Simulation summary

TiMn3Ag2O8 (Cmc21)
functional: r²SCAN
largest spin moment on one atom: 3.760 μB